Computed values

r²SCAN run on NaBrCl₂ (R3̄m, rhombohedral) finished: enthalpy of formation = -1.07 eV/atom
r²SCAN run on MoTc2PH2 (P-6m2) finished: enthalpy of formation = -0.27 eV/atom
r²SCAN+rVV10 run on CdGa₄Bi₄S (R3m, rhombohedral) finished: enthalpy of formation = -0.14 eV/atom
HSE06 run on Tl₄SiO₄ (I4₁/a, tetragonal) finished: enthalpy of formation = -1.40 eV/atom
r²SCAN+rVV10 run on Sc₂SbTe₂ (R3̄m, rhombohedral) finished: enthalpy of formation = -1.11 eV/atom
r²SCAN run on Ga₃Si₅P₂ (Pmm2, orthorhombic) finished: enthalpy of formation = -0.17 eV/atom
r²SCAN run on MgAl₂HfN₄ (R3m, rhombohedral) finished: enthalpy of formation = -1.58 eV/atom
PBEsol run on rhombohedral CsGeCl₃ (R3m, rhombohedral) finished: enthalpy of formation = -1.41 eV/atom
r²SCAN+rVV10 run on Ca₂LuBiO₆ (R3̄, rhombohedral) finished: enthalpy of formation = -2.71 eV/atom
r²SCANh run on K₂NiS₂ (Ibam, orthorhombic) finished: enthalpy of formation = -1.11 eV/atom
PBEsol run on Y₃InN (Pm3̄m, cubic) finished: enthalpy of formation = -1.13 eV/atom
r²SCAN run on Pd₃ZnIn₂ (P4/mmm, tetragonal) finished: enthalpy of formation = -0.56 eV/atom